DFT results

Calculations on ZrSnTe4 (P3m1) (+1.6% biaxial strain in the (0001) plane) with PBE yield a theoretical band gap of 0.00 eV.

As measured, Fe0.5Ni0.5 (alloy, Fm-3m) has an ordered moment of 2.6 μB (for Fe, neutron diffraction and magnetometry). With SCAN, we obtain for L10 FeNi (P4/mmm) a density of states within about 0.2 eV of the Fermi level of 0.595 states/eV per atom, a mean Fermi velocity of 5.404 10⁵ m/s, a spin polarisation near the Fermi level of -55.09 % and a largest spin moment on one atom of 2.915 μB.